DFT results

- GaN, strained +6.75% in shear between [1-100] and [11-20]: LAK energy relative to the unstrained cell 20.79 meV/atom, shear stress 7.875 GPa
- A15 V3Au, biaxial ε∥ = -2.4%, (001) plane: DFT-r2SCAN energy relative to the unstrained cell 23.12 meV/atom, mean in-plane stress, positive in tension -11.36 GPa
- BaCa2P2 (P-3m1), -1.5% uniaxial deformation along [11-20]: rev-vdW-DF2 energy relative to the unstrained cell 1.221 meV/atom, uniaxial stress, positive in tension -0.829 GPa
- MoAlB4 (P6/mmm), -2.4% uniaxial deformation along [1-100]: PET-OMat-S (machine-learned potential) energy relative to the unstrained cell 9.089 meV/atom, uniaxial stress, positive in tension -14.56 GPa
- Rb2AuCuSe2 (C2/m), +2% uniaxial strain along [100]: PET-MAD-S 1.6 (machine-learned potential) energy relative to the unstrained cell 1.187 meV/atom, uniaxial stress, positive in tension 0.546 GPa
- SnSi5 (Imm2), -1.5% uniaxial deformation along [001]: DFT (LDA) energy relative to the unstrained cell 1.585 meV/atom, uniaxial stress, positive in tension -1.534 GPa
- Pb4SSe2Te (R3m), biaxial ε∥ = -1.5%, (11-20) plane: vdW-DF-C09 energy relative to the unstrained cell 4.189 meV/atom, mean in-plane stress, positive in tension -1.561 GPa
- wurtzite ZnTe (P63mc), +4.5% axial strain along [0001] at fixed cross-section: DFT-r2SCAN energy relative to the unstrained cell 16.29 meV/atom, uniaxial stress, positive in tension 4.034 GPa